First-principles data

Formula & Symmetry & Case & Method & Remark & Result \\
\hline
Ba$_8$Bi$_5$Se & I$\bar{4}$, #82 & V$_\text{Ba}^{×}$ defect (9-fold site), 28-atom cell & HSE06 & - & density of states within about 0.4 eV of the Fermi level 0.602 states/eV per atom \\
Sc$_2$Ni$_{12}$P$_7$ & P$\bar{6}$, #174 & P$_\text{Sc}^{×}$ defect (15-fold site), 42-atom cell & r²SCAN & - & density of states within about 0.4 eV of the Fermi level 0.493 states/eV per atom \\
Mg14YMn & P-6m2 & neutral Mg vacancy (next to 10 Mg and 2 Y), 32-atom cell & HSE03 & - & density of states within about 0.4 eV of the Fermi level 0.453 states/eV per atom; spin polarisation near the Fermi level -3.43 %; net spin moment of the cell 9.406 μB \\
YSnSe$_2$O & Cmme, #67 & - & HSE06+D3(BJ) & - & density of states within about 0.4 eV of the Fermi level 0.130 states/eV per atom \\
Sc2Co3Pt & P63/mmc & neutral Co-on-Pt antisite, 36-atom cell & HSE06 & - & density of states within about 0.4 eV of the Fermi level 0.386 states/eV per atom; spin polarisation near the Fermi level -11.51 %; net spin moment of the cell 23.46 μB; largest spin moment on one atom 1.867 μB \\
Sc$_6$P$_3$As$_2$Sb & P$\bar{1}$, #2 & Mg$_\text{Sc}$ defect (next to 2 As, 3 P and 1 Sb), 1 in 18 & HSE06 & - & density of states within about 0.4 eV of the Fermi level 0.125 states/eV per atom \\
V$_2$CrMn & P4/mmm, #123 & - & HSE06 & - & density of states within about 0.4 eV of the Fermi level 0.481 states/eV per atom \\
FeCoAs$_4$ & P2/m, #10 & - & AM05 & doubtful: the average over energy may be far from the value at the Fermi level itself, and can even change the other way & density of states within about 0.4 eV of the Fermi level 0.391 states/eV per atom \\
CaPt$_4$P$_2$ & P4$_2$/mnm, #136 & V$_\text{P}^{×}$ defect, 28-atom cell & LAK & - & density of states within about 0.4 eV of the Fermi level 0.417 states/eV per atom \\
ZrTi4Ir & C2/m & Mo substituting for Ti (13-fold site), 1 in 24 & r²SCAN & - & density of states within about 0.4 eV of the Fermi level 1.005 states/eV per atom \\
Sc$_3$CoAl$_5$ & Amm2, #38 & V$_\text{Al}^{×}$ defect (6-fold site), 36-atom cell & PBEsol & - & density of states within about 0.4 eV of the Fermi level 0.670 states/eV per atom \\
PtNi$_2$Te$_3$Se$_2$S & P1, #1 & - & vdW-DF-cx & - & density of states within about 0.4 eV of the Fermi level 0.465 states/eV per atom \\